First-principles data

Within DFT-PBEsol, tetragonal dibarium nitride (Ba2N) (P4/nmm, no. 129) is found to have a N(E) within ~0.2 eV of E_F of 0.572 states/eV per atom, an isotropically averaged Drude plasma energy of 2.283 eV, a ħω_p,ab of 2.732 eV, a c-axis unscreened plasma energy of 0.842 eV, a bulk resistivity × MFP, directional mean of 39.64 10⁻¹⁶ Ω m² and an in-plane ρ_0 × λ (⊥ c) of 27.74 10⁻¹⁶ Ω m².

cubic ZnRb2F6 (Fm-3m, no. 225) (same cell size and shape as Rb2HgF6) was studied in DFT-r2SCAN (remark: doubtful: a missing or small moment may come from starting with too little spin, or none), where its N(E) within ~0.2 eV of E_F equals 1.107 states/eV per atom.

orthorhombic PtIr3Mo4 (Cmm2, no. 35) was studied in DFT-PBEsol, where its N(E) within ~0.2 eV of E_F equals 0.559 states/eV per atom, its modulus of rigidity (Hill average) equals 193.9 GPa, its Young's modulus E in the Hill approximation equals 486.7 GPa, its Poisson's ratio (Hill) equals 0.255, its polycrystalline P-wave velocity equals 5.990 km s⁻¹ and its transverse sound velocity v_t of the polycrystalline aggregate equals 3.435 km s⁻¹.

tetragonal Ni2As (P4/nmm, no. 129) was studied in DFT-PBEsol, where its N(E) within ~0.2 eV of E_F equals 0.863 states/eV per atom, its isotropically averaged Drude plasma energy equals 4.929 eV, its ħω_p,ab equals 5.134 eV, its c-axis unscreened plasma energy equals 4.491 eV, its bulk resistivity × MFP, directional mean equals 7.975 10⁻¹⁶ Ω m² and its in-plane ρ_0 × λ (⊥ c) equals 7.617 10⁻¹⁶ Ω m².

Within WC, tetragonal GaCuMg (I4mm, no. 107) is found to have a N(E) within ~0.2 eV of E_F of 0.301 states/eV per atom and an avg. Fermi velocity v_F of 10.32 10⁵ m/s.

Ca2FeCo3Si2P2 (C2) (-2.4% biaxial strain in the (001) plane) was studied in DFT-r2SCAN, where its N(E) within ~0.2 eV of E_F equals 0.417 states/eV per atom, its E(ε) − E(0) equals 15.20 meV per atom and its average in-plane stress (tensile positive) equals -7.532 GPa.

Within r2SCAN-L, monoclinic Hg4SnS2Te3 (Cm, no. 8) is found to have a N(E) within ~0.2 eV of E_F of 0.148 states/eV per atom.

cubic InAl3Se4 (Pm-3m, no. 221) (+0.8% axial strain in the [110] direction) was studied in TM (remark: doubtful), where its N(E) within ~0.2 eV of E_F equals 0.472 states/eV per atom.

Within DFT-PBEsol, NbTa2C2 (R-3m) is found to have a N(E) within ~0.2 eV of E_F of 0.321 states/eV per atom, a modulus of rigidity (Hill average) of 172.4 GPa, a Young's modulus E in the Hill approximation of 429.3 GPa, a single-crystal elastic constant C11 of 525.0 GPa, a single-crystal elastic constant C12 of 124.4 GPa and a single-crystal elastic constant C13 of 180.9 GPa.

tetragonal CoMgB (P4/nmm, no. 129) was studied in DFT-PBEsol, where its N(E) within ~0.2 eV of E_F equals 0.219 states/eV per atom, its modulus of rigidity (Hill average) equals 80.45 GPa, its Young's modulus E in the Hill approximation equals 193.3 GPa, its single-crystal elastic constant C11 equals 243.5 GPa, its single-crystal elastic constant C12 equals 79.68 GPa and its single-crystal elastic constant C13 equals 72.71 GPa.

Within DFT-PBEsol, tetragonal Cu4Si (I4/m, no. 87) (+1.5% axial strain in the [001] direction) is found to have a N(E) within ~0.2 eV of E_F of 0.264 states/eV per atom, an E(ε) − E(0) of 0.941 meV per atom and an axial stress under uniaxial loading (tensile positive) of 1.731 GPa.

Within DFT-PBEsol, hexagonal V2CIn (P63/mmc, no. 194) is found to have a N(E) within ~0.2 eV of E_F of 0.620 states/eV per atom.

Within LAK, tetragonal ScCaSb (I4/mmm, no. 139) is found to have a N(E) within ~0.2 eV of E_F of 1.065 states/eV per atom.

Within AM05, cubic Ru4ZrMg (F-43m, no. 216) (same cell size and shape as MgZrCo4) is found to have a N(E) within ~0.2 eV of E_F of 0.789 states/eV per atom.

rhombohedral ScYP2 (R-3m, no. 166) was studied in rSCAN, where its N(E) within ~0.2 eV of E_F equals 0.097 states/eV per atom.

Within DFT-r2SCAN, ScPdAgZn (F-43m) is found to have a N(E) within ~0.2 eV of E_F of 0.504 states/eV per atom, an avg. Fermi velocity v_F of 6.474 10⁵ m/s, an isotropically averaged Drude plasma energy of 6.043 eV and a bulk resistivity × MFP, directional mean of 9.379 10⁻¹⁶ Ω m².

Within TM, cubic GaZnRhIr (F-43m, no. 216) (+3% equibiaxial strain in (110)) is found to have a N(E) within ~0.2 eV of E_F of 0.263 states/eV per atom, an avg. Fermi velocity v_F of 8.516 10⁵ m/s, an E(ε) − E(0) of 27.75 meV per atom and an average in-plane stress (tensile positive) of 10.40 GPa.

Within HSEsol+SOC, Nb3Te (Pm-3n) is found to have a N(E) within ~0.2 eV of E_F of 0.483 states/eV per atom.

Nb6NiGa (Pm-3) was studied in DFT-PBEsol, where its N(E) within ~0.2 eV of E_F equals 1.416 states/eV per atom, its modulus of rigidity (Hill average) equals 76.14 GPa, its Young's modulus E in the Hill approximation equals 201.0 GPa, its single-crystal elastic constant C11 equals 327.7 GPa, its single-crystal elastic constant C12 equals 115.4 GPa and its single-crystal elastic constant C44 equals 60.81 GPa.

orthorhombic Mo4CoNb (Cmm2, no. 35) (+2.4% equibiaxial strain in (001)) was studied in HISS, where its N(E) within ~0.2 eV of E_F equals 0.427 states/eV per atom, its E(ε) − E(0) equals 20.54 meV per atom and its average in-plane stress (tensile positive) equals 9.034 GPa.

Within rSCAN, SrRhNiGa2 (I-4m2) is found to have a N(E) within ~0.2 eV of E_F of 0.363 states/eV per atom.

Within HISS+SOC, rhombohedral AgSr (R-3m, no. 166) is found to have a N(E) within ~0.2 eV of E_F of 0.482 states/eV per atom and an avg. Fermi velocity v_F of 6.812 10⁵ m/s.

Within DFT-PBEsol, monoclinic AuAgZn8 (P2/m, no. 10) is found to have a N(E) within ~0.2 eV of E_F of 0.310 states/eV per atom.

Within DFT-PBEsol, orthorhombic V3W2 (Fmmm, no. 69) is found to have a N(E) within ~0.2 eV of E_F of 0.987 states/eV per atom, a modulus of rigidity (Hill average) of 89.24 GPa, a Young's modulus E in the Hill approximation of 238.6 GPa, a Poisson's ratio (Hill) of 0.337, a polycrystalline P-wave velocity of 5.435 km s⁻¹ and a transverse sound velocity v_t of the polycrystalline aggregate of 2.698 km s⁻¹.

Within WC, cubic CuMoNbTi (F-43m, no. 216) (-0.5% equibiaxial strain in (001)) is found to have a N(E) within ~0.2 eV of E_F of 1.003 states/eV per atom and an avg. Fermi velocity v_F of 3.361 10⁵ m/s.

Rh2Cu3 (R-3m) (on the lattice of Au2Cu3) was studied in DFT (LDA), where its N(E) within ~0.2 eV of E_F equals 1.218 states/eV per atom, its spin polarisation of the electronic states near the Fermi level equals -43.25 % and its highest spin moment of any atom equals 0.758 μ_B.

cubic IrTi7 (Pm-3, no. 200) was studied in optB88-vdW, where its N(E) within ~0.2 eV of E_F equals 1.836 states/eV per atom.

rhombohedral ZnLaAsN (R3m, no. 160) was studied in DFT-HSE06, where its N(E) within ~0.2 eV of E_F equals 0.391 states/eV per atom and its avg. Fermi velocity v_F equals 4.816 10⁵ m/s.

Within DFT-r2SCAN, corundum vanadium sesquioxide (-2% equibiaxial strain in (11-20)) is found to have a N(E) within ~0.2 eV of E_F of 0.466 states/eV per atom, a spin polarisation of the electronic states near the Fermi level of 100 % and a highest spin moment of any atom of 1.636 μ_B. As measured, unstrained V2O3 (R-3c) has an ordered moment of 1.2 μB (for V).

Within DFT (LDA), Mn2CoSn (F-43m) is found to have a N(E) within ~0.2 eV of E_F of 1.043 states/eV per atom, an avg. Fermi velocity v_F of 1.032 10⁵ m/s, a spin polarisation of the electronic states near the Fermi level of 88.61 % and a highest spin moment of any atom of 2.631 μ_B.

orthorhombic SnAu2Y2 (Immm, no. 71) was studied in DFT-HSE06, where its N(E) within ~0.2 eV of E_F equals 0.608 states/eV per atom.

Within DFT (LDA), AuNi3 (Pm-3m) is found to have a N(E) within ~0.2 eV of E_F of 1.675 states/eV per atom, an avg. Fermi velocity v_F of 1.981 10⁵ m/s, a spin polarisation of the electronic states near the Fermi level of -77.59 % and a highest spin moment of any atom of 0.484 μ_B.